Crystal & Symmetry & Method & Electronic contribution to the dielectric constant from r2SCAN \\
\hline
Li5AlS4 & Pmmn & r2SCAN & 3.64 \\
Sr2SnS4 & #40 & r2SCAN & 4.82 \\
Na2ZnTiO4 & #1 & r2SCAN & 3.08 \\
Na3LuO3 & #194 & r2SCAN & 3.29 \\